* pristine Cu(111), ordered monolayer of the thiol C11H24OS (R-SH → RS* + ½ H2, R = 11-hydroxyundecyl), 3.64 × 10¹⁴ molecules/cm², 1 per cell: r2SCAN+rVV10 on rev-vdW-DF2 geometries (remark: not checked against measurements) work function of the surface without the monolayer 4.95 eV